Calculated properties

* low-cristobalite SiO<sub>2</sub>(101) (single-silanol coverage: 4.9 nm⁻²), band of the O-H stretch of OH bonded to Si (one mode per cell) at the reacting site after the step O-H* + SiH2I2 → O-SiH2I* + HI, cell area 1.6 nm²: r2SCAN+rVV10 (remark: such values missed their lab check in r2SCAN+rVV10; the product may have lower forms) harmonic wavenumber 3839 cm-1, anharmonic wavenumber (Morse estimate) 3654 cm-1, harmonic wavenumber with D in place of H 2796 cm-1
* hydroxylated monoclinic HfO2(-111), with 2.3 terminal OH and 2.3 bridging OH per nm², band of the antisymmetric Mo-F stretch of F bonded to Mo (mixed with the Mo-O stretch of OH bonded to Hf and Mo; one mode per cell) at the reacting site after the step O-MoF5* + H2O → O-MoF4(OH)* + HF (earlier: MoF6 binds at O-H and loses F as HF), 1.3 nm² cell: rev-vdW-DF2 (remark: such values missed their lab check in r2SCAN+rVV10; other bonds also changed, which the equation doesn't show; the product may have lower forms) harmonic wavenumber 606 cm-1